Simulation summary

Formula & Symmetry & Method & Remark & Formation enthalpy [eV per atom] \\
\hline
Hf2TiVO8 & Pmmm & GGA-PBEsol & - & -3.1 \\
orthorhombic HfTi$_2$N & Cmmm, No. 65 & BLYP & - & -1.1 \\
Rh2Pd2SbAs & P4mm & GGA-PBEsol & - & -0.4 \\
cubic LaZr & Pm-3m, No. 221 & r2SCAN+SOC & - & 0.3 \\
In3Al3P2Sb3As & P1 & r²SCAN & - & -0.3 \\
orthorhombic Cu$_2$SnSe$_2$Te & Imm2, No. 44 & LDA & doubtful: it includes the strain energy of another functional's geometry & -0.2 \\
Na2AlGaSSe3 & P1 & r²SCAN & - & -1.2 \\
orthorhombic Zr$_2$HgAl & Amm2, No. 38 & r²SCAN & - & -0.3 \\
hexagonal VTi$_2$C$_2$ & P6$_3$/mmc, No. 194 & LDA & doubtful: it includes the strain energy of another functional's geometry & -0.7 \\
orthorhombic Ge$_2$Si$_7$C & Imm2, No. 44 & LDA & doubtful: it includes the strain energy of another functional's geometry & 0.2 \\
RbTl2TaSe4 & I-42m & r²SCAN & - & -0.9 \\
Mo4Se6TeS & P1 & rVV10 & - & -0.5 \\
monoclinic CsRbAgBi & P2$_1$/m, No. 11 & PET-MAD-S 1.6 (machine-learned potential) & - & -0.4 \\
tetragonal Ca$_5$PdCu$_4$ & P4/mmm, No. 123 & HSE06 & doubtful: it includes the strain energy of another functional's geometry & -0.2 \\
PtSbSe & P213 & PET-OMAD-S (machine-learned potential) & - & -0.4 \\
monoclinic NiSnBiSb & Pm, No. 6 & HSE06 & doubtful: it includes the strain energy of another functional's geometry & 0.2 \\
tetragonal CaBiSe$_2$F & P4/nmm, No. 129 & GGA-PBEsol & - & -1.7 \\
monoclinic Ir$_3$Se$_2$Te$_4$ & C2/m, No. 12 & r²SCAN & - & -0.4 \\
NaV2S2O & P4/mmm & r²SCAN & - & -1.7 \\
tetragonal LuCoNiAs$_2$ & P4/nmm, No. 129 & MACE-MPA-0 (machine-learned potential) & - & -0.7 \\
Fe5Ga & P-3m1 & r²SCAN & - & -0.1 \\
monoclinic SrCaPt$_2$O$_6$ & C2/m, No. 12 & GGA-PBEsol & - & -1.6 \\
rhombohedral Ba$_2$SnAl & R3m, No. 160 & PET-OMat-S (machine-learned potential) & - & -0.4 \\
orthorhombic PbCd$_3$SeTe$_3$ & Pmm2, No. 25 & PBEsol+D3(BJ) & doubtful: it includes the strain energy of another functional's geometry & -0.2 \\